Formula & Space group & Case & Method & Remark & Result \\
\hline
amorphous 2:1:2 indium-gallium-zinc oxide & - & O atom (bonded to 1 In and 2 Zn; 3.07 Å from the defect) at an O vacancy holding one H (charge -1; as H on metal; the missing O was bonded to 3 In; nearest metals In at 2.1 Å, In at 2.1 Å, In at 2.2 Å, Ga at 3.3 Å and In at 3.3 Å) & HSE06 on r²SCAN geometries & such values missed their lab check; a learned potential made the glass; metals trap two of the electrons, and in HSE06 such forms are almost never as stable as charge +1 & C_Q (e²qQ/h) of ¹⁷O 4.05 MHz \\
the reaction CH2CHCHCH2* → CH2CHCCH2* + H* on Ir(211) & - & - & RPBE//rev-vdW-DF2 & - & energy barrier for the surface reaction from the adsorbed initial state 1.00 eV; transition-state energy relative to the gas-phase reactant -1.25 eV \\
gaseous CoCl2(NH2) & - & name: amidodichlorocobalt & ωB97M-V without VV10//ωB97X-D3(BJ) & - & μ 3.91 D \\
amorphous 2:2:1 indium-gallium-zinc oxide & - & Ga atom (bonded to 4 O; 3.27 Å from the defect) at interstitial H (charge -1; as H on metal; nearest metals In at 1.7 Å, Ga at 2.5 Å, Ga at 2.6 Å, Ga at 3.3 Å and Ga at 3.3 Å) & HSE06 on r²SCAN geometries & such values missed their lab check; a learned potential made the glass; the structure isn't a minimum in HSE06; usually not the lowest form at this charge & nuclear quadrupole coupling constant C_Q of ⁷¹Ga 13.1 MHz \\
gas-phase ion-pair dissociation e⁻ + AlH$_3$(C$_2$H$_4$) → AlH$_2$(C$_2$H$_4$)⁺ + H⁻ + e⁻ & - & - & B2GP-PLYP-D3(BJ)//ωB97X-D3(BJ) & not checked against measurements & thermodynamic threshold (T = 0 K) 9.04 eV \\
K_i in amorphous ZrO$_2$ & - & Fermi level at mid-gap & r²SCAN+rVV10 on r²SCAN geometries & not checked against measurements; a learned potential made the glass & most stable charge state 1 e \\
α-quartz SiO2 & P3221 & S on O's site, charge +1, spin 1/2, about C1 symmetry, nucleus: O with 2 Si at 1.59 to 1.64 Å, 2.9 Å from the atom with the most spin & HSE06 & - & ¹⁷O principal hyperfine coupling constant (smallest in magnitude) 2.89 MHz; ¹⁷O HFC principal value A$_{ii}$ (second largest in magnitude) 3.06 MHz; ¹⁷O HFC principal value A$_{ii}$ (greatest in magnitude) -11.2 MHz; core correction A$_{1c}$ to the ¹⁷O Fermi-contact hyperfine coupling 3.67 MHz \\
gaseous ReHCl4 & - & - & PW6B95-D3(BJ)//ωB97X-D3(BJ) & the singlet is spin-contaminated, so the true gap may be twice this; strong spin-orbit coupling is left out & singlet–triplet gap (E$_S$ − E$_T$) 27.7 kJ mol⁻¹ \\
alpha-calcium fluoride & - & Zr$_\text{Ca}$ center & DD-RSH-CAM & - & no-phonon line energy for hole trapping by the defect in charge state +1 8.89 eV; Franck–Condon relaxation energy on hole trapping by the +1 charge state 1.67 eV; mean phonon energy E$_{ph}$ for capture of a hole by the +1 charge state 57 meV; lower-bound estimate of the Huang–Rhys parameter S for hole trapping in charge state +1 29.5; crossing-point barrier for nonradiative multiphonon hole capture by the center in charge state +1 7.78 eV; photoluminescence peak energy for radiative recombination of a valence-band hole with the defect in charge state +1 7.22 eV \\
TiO$_2$ in its anatase form & - & (112) film at -1% biaxial strain, space group C2/c, the ideal anatase cell's axes a ≤ b & r²SCAN+rVV10 & not checked against measurements & unit cell parameter a 3.769 angstrom; unit cell parameter b 3.769 angstrom; unit-cell edge length c 9.478 angstrom; volume per f.u. 33.66 Å³; maximum deviation of the cell angles from 90° 1.0 degrees \\
the reaction Ni(CH2CHCH)(Cp)* → Ni(Cp)* + CH2CHCH* on Ni-terminated δ-Ni2Si(100) (axes b < a < c) & - & - & rev-vdW-DF2 & - & length of the breaking Ni-C bond in the transition state 2.66 angstrom; magnitude of the imaginary frequency at the transition state in the rigid-slab approximation 112 cm-1; q$_{ads}$(TS), net Bader charge -0.80 e; ΔE$_{ZPE}$‡ for the forward reaction -0.04 eV \\
4H-silicon carbide & - & Ru$_\text{Si}$ center, on the 2b site with 4 C neighbours at a mean 1.89 Å & G0W0 from r²SCAN + r²SCAN relaxation energies & less sure for a partly filled d or f shell; the host's gap may be too narrow; not converged with the cell's size; not checked against measurements & E(+/0) - E$_{VBM}$ 0.97 eV; acceptor ionization energy (0/-) 2.87 eV \\
the reaction CHCN* → CH* + CN* on N/Ti-terminated TiN(100) & - & - & harmonic transition-state theory on r²SCAN+rVV10//rev-vdW-DF2 & the same calculation in rev-vdW-DF2 missed its lab check on barriers & log10(k$_f$/s⁻¹) at 200 °C -11.9; log10(k$_f$/s⁻¹) at 300 °C -7.5; log10(k$_f$/s⁻¹) at 400 °C -4.3; log₁₀(k_−1/s⁻¹), reverse step, per site with θ = 1 for each reacting adsorbate, T = 300 °C 2.5 \\
one Ne atom on free-standing monolayer h-BN with a single B vacancy & - & - & transition-state theory on rev-vdW-DF2 on r²SCAN+rVV10 geometries & not checked against measurements; rough, by a factor of ten or more; no tunnelling & log10 of the through-sheet barrier-crossing rate (s⁻¹ per pore, from the gas phase at 1 bar, 25 °C) -47.0; log10 of the through-sheet barrier-crossing rate (s⁻¹ per pore, from the gas phase at 1 bar, 400 °C) -17.5 \\
amorphous In-Ga-Zn oxide (In:Ga:Zn = 1:4:1) & - & O atom (neighbours Ga at 1.82 Å (which has 3 O), Ga at 1.85 Å (4 O), Zn at 2.10 Å (5 O); 3.15 Å from the defect) at an O vacancy (charge +1; the missing O was bonded to 3 Ga; nearest metals Ga at 1.7 Å, Ga at 1.9 Å, Ga at 2.6 Å, Zn at 3.4 Å and Ga at 3.4 Å) & r2SCAN & a learned potential made the glass; this form is never the stable one in HSE06 & l = 0 component of the spin population in the atom's PAW augmentation sphere 0.002 electrons; p spin population ρ$_p$ inside the atom's PAW sphere 0.069 electrons \\
removal of one oxygen atom from an isolated YOF molecule to leave YF & - & - & r²SCAN-D4//ωB97X-D3(BJ) & not checked against measurements & bond dissociation energy (BDE) at 0 K 6.71 eV \\
clean W(110) & - & tetrakis(tert-butoxo)hafnium adsorbed on a full inhibitor layer of trimethoxy(propyl)silane (bound by Si(nPr)(OMe)3 → SiC5H13O2* + CH2O* + ½ H2; 2.0 per nm²), 1.48 nm² cell, gas at 10 Pa & transition-state theory on r²SCAN+rVV10 & not checked against measurements; with estimated vibrations & log10 of the equilibrium fractional coverage of the molecular (non-dissociated) precursor state at 250 °C, ignoring its reactions -7.6 \\
perovskite-type BaTiO$_3$ & - & (111) film clamped to the lattice of SrRuO3, space group R3m, pseudocubic axes a ≤ b ≤ c, single domain at 0 K and fixed strain & LDA & the same calculation in r2SCAN+rVV10 missed its lab check; seems to include a switch that may be irreversible; the cell is polar, so this may be a frozen ferroelectric's response; r2SCAN+rVV10 missed a lab check of how strain shifts anatase's soft mode & change in out-of-plane polarization from 0 to 1 MV/cm, for the softer sign of the field 47.56 μC/cm2; out-of-plane energy storage density at 1 MV/cm (softer polarity) 3.80 J/cm³ \\
amorphous 1:2:1 indium-gallium-zinc oxide & - & O atom (neighbours Ga at 1.81 Å (which has 4 O), Ga at 1.89 Å (5 O), Zn at 2.07 Å (5 O), Zn at 2.43 Å (5 O); 2.55 Å from the defect) at an O vacancy holding one H (charge -1; as H on metal; the missing O was bonded to 1 In, 2 Ga and 1 Zn; nearest metals Ga at 1.6 Å, In at 1.8 Å, Ga at 2.1 Å, Zn at 2.6 Å and Zn at 3.6 Å) & r2SCAN & not checked against measurements; a learned potential made the glass; metals trap two of the electrons, and in HSE06 such forms are almost never as stable as charge +1; without the cell's charged background, about 0.2 eV higher per unit of positive charge; with the core hole its sign may differ & initial-state O 1s binding energy relative to the average for oxygen in the defect-free film -0.75 eV; initial-state O 1s core-level binding energy shift relative to the same atom in the defect-free structure -0.53 eV \\
InGaZnO$_4$ in a low-density amorphous state at 5.24 g/cm³ & - & O atom (bonded to 1 In, 1 Ga and 1 Zn; 2.51 Å from the defect) at interstitial H (charge -1; as a hydroxyl; nearest metals Ga at 2.6 Å, In at 2.7 Å, In at 2.7 Å, In at 2.9 Å and Zn at 3.0 Å) & LAK on r²SCAN geometries & such values missed their lab check; a learned potential made the glass; metals trap two of the electrons, and in HSE06 such forms are almost never as stable as charge +1; includes a lasting rearrangement of the glass & C_Q (e²qQ/h) of ¹⁷O 3.95 MHz \\
loss of one Cl atom from adsorbed MoOCl$_4$ to the surface, forming MoOCl$_3$* and Cl*, on Si-terminated Mo$_3$Si(110) & - & - & optB88-vdW//rev-vdW-DF2 & the same calculation in rev-vdW-DF2 missed its lab check & energy barrier for the surface reaction from the adsorbed initial state 0.05 eV; transition-state energy relative to the gas-phase reactant -3.44 eV \\
clean Ru(0001) & - & reaction [C6H6N]* + HfCp2Cl2 → Cl* + [C6H6N]Hf(C5H5)2Cl* (HfCp2Cl2 = dichlorobis(cyclopentadienyl)hafnium) at a full inhibitor layer of aniline (bound by aniline → C6H6N* + ½ H2; 1.9 per nm²), 1.57 nm² cell, gas at 10 Pa & transition-state theory on rev-vdW-DF2//r²SCAN+rVV10 & not checked against measurements; with estimated vibrations & log10 of the surface reaction rate constant relative to the adsorbed state, k in s⁻¹, T = 250 °C 9.7 \\
Mo(110), with half a layer of O in threefold hollows (2×1) & - & one impact of a neutral 25 eV Ar atom, incident along the normal, aimed at a point 0.1 Å from the highest Mo atom, on a line that passes 1.77 Å from O 1.1 Å above the top and 1.78 Å from O 1.1 Å above the top, slab at 0 K, depths below the host's highest atom, negative above it & r²SCAN molecular dynamics & one trajectory, not a mean & distance from the projectile to the nearest atom at 41.1 fs 2.47 angstrom; distance from the projectile to the nearest atom at 51.9 fs 2.78 angstrom; distance from the projectile to the nearest atom at 62.2 fs 3.01 angstrom; distance from the projectile to the nearest atom at 72.6 fs 2.99 angstrom; distance from the projectile to the nearest atom at 93.2 fs 3.33 angstrom; distance from the projectile to the nearest atom at 103.5 fs 3.65 angstrom \\
Co(CH$_2$CHCH$_2$)(CO)$_3$* → Co(CH$_2$CHCH$_2$)(CO)$_2$* + CO* on Co/Si-terminated CoSi(100) & - & - & r²SCAN+rVV10//rev-vdW-DF2 & this method puts whole depositions too far uphill; the energy of spin polarization is rev-vdW-DF2's; the slab's lower magnetic state isn't used & reaction energy relative to isolated adsorbed species, without coadsorbate interactions -1.96 eV \\